Simulation summary

[optB88-vdW//r2SCAN+rVV10] methylated amorphous SiO2 (a model of SiOCH), with 2.8 Si-CH3 and 1.4 OH per nm², reaction O-H* + Ru(EtCp)2 → O-Ru(EtCp)* + EtCpH (Ru(EtCp)2 = bis(ethylcyclopentadienyl)ruthenium) at a full inhibitor layer of tris(dimethylamino)(methyl)silane (bound by SiMe(NMe2)3 + H* → SiC5H15N2* + C2H7N; 0.7 per nm²), 1.45 nm² cell (remark: not checked against measurements; one patch of a glass that a learned potential made; the slab may have a lower form): transition-state energy (relative to the separated reactants) = 1.32 eV, activation barrier (from the adsorbed state) = 2.24 eV, shift of the transition-state energy by the inhibitor (inhibited less uninhibited surface, each at its best site) = 0.51 eV, reaction energy (from the separated reactants to the adsorbed products) = 0.53 eV, reaction energy (from the separated reactants to the separated products) = 2.12 eV
[r2SCAN+rVV10] bare (0001) face of ruthenium, reaction Ru(dmbd)(CO)3 → Ru(dmbd)(CO)2* + CO* (Ru(dmbd)(CO)3 = tricarbonyl(2,3-dimethylbutadiene)ruthenium) at a full inhibitor layer of butylphosphonic acid (bound by BuPO3H2 → PC4H10O3* + ½ H2; 5.7 per nm²), less one molecule per cell,, lateral cell area: 1.57 nm² (remark: not checked against measurements; the reference layer relaxed to a lower form; the top may be a constrained point on the way into the layer): transition-state energy (relative to the separated reactants) = 2.49 eV
[rev-vdW-DF2//r2SCAN+rVV10] bare (110) face of tungsten, reaction Hf(OtBu)4 → C16H35HfO4* + H* (by C-H scission; Hf(OtBu)4 = tetrakis(tert-butoxo)hafnium) at a full inhibitor layer of 3-hexyne (bound by hexyne → C6H9* + ½ H2; 3.4 per nm²), lateral cell area: 1.48 nm² (remark: not checked against measurements): transition-state energy (relative to the separated reactants) = 2.21 eV, activation barrier (from the adsorbed state) = 2.93 eV, shift of the transition-state energy by the inhibitor (inhibited less uninhibited surface, each at its best site) = 4.44 eV, reaction energy (from the separated reactants to the adsorbed products) = 1.70 eV
[ωB97M-V//r2SCAN+rVV10] a-Si₃N₄ with 4.3 NH₂/nm² and 4.3 NH/nm², reaction [C2F3O2]* + MoO2Cl2 → Cl* + [C2F3O2]MoO2Cl at a full inhibitor layer of CF3COOH (bound by CF3COOH + NH2* → C2O2F3* + NH3; 3.4 per nm²), lateral cell area: 1.16 nm² (remark: not checked against measurements; its edge-sharing tetrahedra may be unusually reactive; one patch of a glass that a learned potential made; the slab has a lower form): transition-state energy (relative to the separated reactants) = 1.24 eV, activation barrier (from the adsorbed state) = 2.06 eV, reaction energy (from the separated reactants to the adsorbed products) = 0.23 eV, reaction energy (from the separated reactants to the separated products) = 0.78 eV